Calculated properties

| Formula | Space group | Case | Theory | Result | lab value |
|---|---|---|---|---|---|
| IrSnBr5 | No. 4 | - | G0W0@r2SCAN (with r2SCAN's spin-orbit coupling added) | theoretical G0W0+SOC direct band gap 3.36 eV; theoretical ΔEg (direct minus fundamental, SOC-corrected G0W0) 0.07 eV | - |
| Mg6MnVO8 | Fm-3m | - | r2SCAN+U | E_form -2.77 eV atom⁻¹ | - |
| PbZnB2O6 | No. 148 | - | HSE06 hybrid DFT | theoretical Eg 3.01 eV | - |
| InCdCs2OF5 | No. 107 | interstitial H (H_i) | the study of a defect in HSE06 (with r2SCAN+rVV10's lattice and size correction) | HSE06 formation energy of H_i⁺ at the VBM (H2 gas reference) -2.18 eV | - |
| Ta2MnCu3Rb6Se4S8 | No. 70 | neutral Cu-site vacancy (VCu) | r2SCAN meta-GGA | net moment change per monovacancy (ΔM_vac) -0.89 μB | - |
| Nb2In5 | P4/mbm | - | r2SCAN meta-GGA | modulus of elasticity in shear 62 GPa; Young's modulus E 154 GPa | - |
| Mg19OsS20 | Pmmm | - | the study of doping limits (r2SCAN+rVV10, against HSE06's band edges) | VBM-referenced Fermi energy at the hole-doping limit -1.58 eV; CBM energy minus n-type Fermi-level pinning energy 2.59 eV | - |
| InSbO2F4 | No. 13 | - | r2SCAN+rVV10 | volume 12.8 Å³ per atom | - |
| RhTa2F12·2H2O | No. 2 | - | r2SCAN+rVV10 | theoretical smallest direct band-gap energy Eg,dir 1.76 eV | - |
| cerussite (lead carbonate) | - | - | r2SCAN meta-GGA | density 6.58 g cm⁻³; decomposition energy (negative if stable) -75 meV per atom; cohesive energy of the solid 5.28 eV atom⁻¹ | density 6.58 g/cm³ (cerussite), cohesive energy 2358.3 kJ/mol (standard enthalpy of atomisation at 298 K) |
| Ni2ZrTm2 | No. 2 | - | r2SCAN meta-GGA | E_form -0.35 eV atom⁻¹ | - |
| VNa2Cl6 | No. 148 | - | r2SCAN+rVV10 | modulus of elasticity in shear 10 GPa; Young's modulus E 24 GPa | - |